Co4PtSi5 (P4/m) by HSE06 => density of electronic states g(E) within roughly 0.2 eV on either side of the Fermi level 0.238 states/eV per atom, spin polarization near the Fermi level -26.75 %, highest spin magnetic moment among all atomic sites 0.974 μ_B